Task: estimate the transition-state theory on optB88-vdW//r2SCAN+rVV10 result for the reaction O-[C3H9Si]* + Cu(hfac)2 → O-Cu(hfac)* + [C3H9Si]hfac (Cu(hfac)2 = bis(hexafluoroacetylacetonato)copper) at a full inhibitor layer of (dimethylamino)trimethylsilane (bound by SiMe3(NMe2) + H* → SiC3H9* + C2H7N; 2.8 per nm²), less one molecule per cell, on amorphous SiO₂ with 4.1×10¹⁴ OH/cm² (A = 1.45 nm², P = 10 Pa) (remark: not checked against measurements; from a constrained structure, not a true saddle; one patch of a glass that a learned potential made; the slab has a lower form; with estimated vibrations).
Answer: log10(net TOF / s⁻¹) at 150 °C, without competing reactions -14.4, log10(net TOF / s⁻¹) at 250 °C, without competing reactions -12.0 and log10(net TOF / s⁻¹) at 350 °C, without competing reactions -10.4

Task: estimate the r2SCAN+rVV10 result for the reaction O-H* + InCp → O-In* + CpH (InCp = (cyclopentadienyl)indium) on amorphous HfO₂ with 6.7×10¹⁴ OH/cm² (in-plane cell area 1.19 nm²) (remark: this method missed its lab check on barriers; one patch of a glass that a learned potential made).
Answer: transition-state energy relative to the adsorbed state 0.76 eV and apparent activation energy relative to the separated reactants -0.10 eV

Q: What does RPBE//r2SCAN+rVV10 give for the reaction Ru(tmm)(CO)3 → C7H5O3Ru* + H* (by C-H scission; Ru(tmm)(CO)3 = tricarbonyl(trimethylenemethane)ruthenium) on bare Cu(100) (1.01 nm² cell) (remark: not checked against measurements)?
A: The E(adsorbed products) − E(separated reactants) is 1.97 eV.

Task: estimate the r2SCAN+rVV10 result for the reaction C2H5S* → C2H4 + S* + H* at a full inhibitor layer of ethanethiol (bound by EtSH → C2H5S* + ½ H2; 5.0 per nm²) on pristine TiN(100) (in-plane cell area 1.78 nm²).
Answer: final-state (FS) bond length of the new H–N bond 1.04 Å